DFT results

Cu2CdGeTe2S2 in C2, Mg on Cu's site | DFT-HSE06 | charge-state transition level (0/+) referenced to the VBM: 1.04 eV | charge-state transition level (0/+) under the CBM: 0.00 eV
vacancy-ordered double perovskite Cs<sub>2</sub>HfI<sub>6</sub>, (1 1 1) surface plane, CsI<sub>3</sub> termination above Hf | r2SCAN+rVV10 | surface energy σ: 0.14 J m-2
orthorhombic BiTaO<sub>4</sub>, vacant Bi site, under the most favorable growth conditions for the defect | r2SCAN with HSE06 band edges | defect formation enthalpy with the Fermi energy at midgap: 1.66 eV
defect chalcopyrite ZnGa<sub>2</sub>Se<sub>4</sub>, Li at the Zn position | r2SCAN with HSE06 band edges (remark: further charges may be stable) | ZPL energy for electron capture by the 0 charge state: 2.10 eV | lattice reorganization energy λ (e⁻ capture, initial q = 0): 0.40 eV | average phonon energy ⟨ħω⟩ for electron trapping at a defect of charge 0: 22 meV | lower limit on the Huang–Rhys factor for electron capture by a center of charge 0: 18.3 | classical electron capture barrier for charge state 0: 1.77 eV | luminescence band maximum for radiative capture of an electron by the defect with charge 0: 1.69 eV